Simulation summary

Within r2SCAN meta-GGA, Al3Sc [Pm-3m] (L12 structure, under a constant hydrostatic tension of 2 GPa, in tension along [100], other stresses relaxed, stress and strain counted from the hydrostatic state) (remark: past the first instability in r2SCAN) is found to have a stiffness of the softest long-wavelength acoustic wave (at 12.5% tensile strain) of -1.3 GPa, a stiffness of the softest long-wavelength acoustic wave (at 15% tensile strain) of 0.4 GPa and a stiffness of the softest long-wavelength acoustic wave (at 22.5% tensile strain) of 6.8 GPa.